compound	system	theory	300 K effective mass for conductivity calculations [m_0]	total DOS mass m_d* at T = 300 K [m_0]	effective DOS N_eff (T = 300 K) [×10¹⁹ per cm³]	modeled Seebeck coefficient at a carrier concentration of 1 × 10¹⁸ cm⁻³ and 300 K [μV K⁻¹]	high-frequency dielectric constant ε_∞	total dielectric constant (electronic + ionic)
wurtzite AlN	free carriers (electrons)	PBEsol on HSE06 bands	0.31	0.31	0.42	-320	4.00	7.9